Q: What does r2SCAN give for the silver bismuth fluoride Ag$_{2}$BiF$_{6}$ in Pmn2$_{1}$, #31?
A: The mean Bader charge (Ag) is 1.07 e, the mean Bader charge (Bi) is 2.27 e and the mean Bader charge (F) is -0.73 e.

Q: What does r2SCAN+U give for MgCoP4O12 in C2/c?
A: The mean Bader charge (Mg) is 1.80 e, the mean Bader charge (Co) is 1.51 e, the mean Bader charge (P) is 3.89 e and the mean Bader charge (O) is -1.57 e.

Task: estimate the r2SCAN result for the scandium gallium carbide Sc$_{3}$GaC in Pm$\bar{3}$m, #221.
Answer: mean Bader charge (Sc) 1.56 e, mean Bader charge (Ga) -2.29 e and mean Bader charge (C) -2.38 e

Task: estimate the r2SCAN result for Fe$_{2}$Pd$_{3}$ intermetallic in Cmcm, #63.
Answer: mean Bader charge (Fe) 0.73 e and mean Bader charge (Pd) -0.49 e

Q: What does r2SCAN give for the lithium palladium gold oxide LiPdAu$_{2}$O$_{4}$ in C2/m, #12?
A: The mean Bader charge (Li) is 0.90 e, the mean Bader charge (Pd) is 1.49 e, the mean Bader charge (Au) is 0.62 e and the mean Bader charge (O) is -0.91 e.

Task: estimate the r2SCAN result for the strontium nickel nitride Sr$_{3}$Ni$_{7}$N$_{4}$ in Immm, #71.
Answer: mean Bader charge (Sr) 1.42 e, mean Bader charge (Ni) 0.20 e and mean Bader charge (N) -1.42 e

Q: What does r2SCAN+rVV10 give for Cs3MgBr6 in Cmc21?
A: The mean Bader charge (Cs) is 0.86 e, the mean Bader charge (Mg) is 1.69 e and the mean Bader charge (Br) is -0.71 e.

Task: estimate the r2SCAN result for Nb$_{4}$CrRu$_{3}$ intermetallic in P4/mmm, #123.
Answer: mean Bader charge (Nb) 0.95 e, mean Bader charge (Cr) -0.28 e and mean Bader charge (Ru) -1.17 e

Q: What does r2SCAN give for Sr2Au4In3Ga in P-4m2?
A: The mean Bader charge (Sr) is 1.45 e, the mean Bader charge (Au) is -1.08 e, the mean Bader charge (In) is 0.40 e and the mean Bader charge (Ga) is 0.24 e.

Q: What does r2SCAN give for the strontium cobalt carbide Sr$_{4}$Co$_{3}$C$_{5}$ in P$\bar{1}$, #2?
A: The mean Bader charge (Sr) is 1.40 e, the mean Bader charge (Co) is -0.13 e and the mean Bader charge (C) is -1.04 e.

Task: estimate the r2SCAN result for the scandium bismuth sulfide Sc$_{2}$BiS in R$\bar{3}$m, #166.
Answer: mean Bader charge (Sc) 1.56 e, mean Bader charge (Bi) -1.45 e and mean Bader charge (S) -1.68 e

Q: What does r2SCAN give for the barium cobalt silver phosphide BaCoAgP in P4/nmm, #129?
A: The mean Bader charge (Ba) is 1.21 e, the mean Bader charge (Co) is 0.13 e, the mean Bader charge (Ag) is -0.40 e and the mean Bader charge (P) is -0.93 e.

Q: What does r2SCAN give for MnRu$_{2}$Rh$_{9}$ intermetallic in P$\bar{1}$, #2?
A: The mean Bader charge (Mn) is 0.86 e, the mean Bader charge (Ru) is 0.12 e and the mean Bader charge (Rh) is -0.12 e.

Q: What does r2SCAN give for ScMg$_{2}$Pt intermetallic in Cmcm, #63?
A: The mean Bader charge (Sc) is 1.47 e, the mean Bader charge (Mg) is 1.26 e and the mean Bader charge (Pt) is -3.88 e.

Q: What does r2SCAN give for Ca$_{5}$Cu$_{3}$ intermetallic in P4/mmm, #123?
A: The mean Bader charge (Ca) is 1.15 e and the mean Bader charge (Cu) is -1.92 e.

Q: What does r2SCAN give for Ni$_{6}$SbTe$_{2}$ in I4mm, #107?
A: The mean Bader charge (Ni) is -0.02 e, the mean Bader charge (Sb) is 0.28 e and the mean Bader charge (Te) is -0.07 e.